Calculated properties

We ran r²SCAN on Be on Ga's site next to F on N's site in wurtzite GaN (P63mc) (charge -1, C1 but nearly Cs symmetry, local vibrational mode: the 3rd highest of 4, in a phonon gap) (remark: its lab check passed, but had no case like this) and found that its isotope shift of the harmonic wavenumber (¹⁵N in place of ¹⁴N at an N 1.83 Å from the defect's Be) is -4.3 cm-1.
When a H interstitial paired with a H interstitial (H_i–H_i) in o-HfO2 (Pca2_1) (charge -2, C1 symmetry, local vibrational mode: the highest of 6) is calculated with r²SCAN, the isotope shift of the harmonic wavenumber (D in place of H at both of the defect's H) is -486.9 cm-1 and the harmonic H/D wavenumber ratio (D in place of H at both of the defect's H) is 1.401.